Simulation summary

NEt3 adsorbed on bare θ-TaN(0001), ending in Ta, adsorbed without dissociation, 1.12/nm²
functional: r2SCAN+rVV10
remark: the surface is metastable, as it has a lower form
shortest bond from adsorbate N to surface Ta: 2.43 Å
shortest bond from adsorbate H to surface Ta: 2.17 Å
largest C-H bond length change upon adsorption: 0.068 Å
largest C-N bond length change upon adsorption: 0.036 Å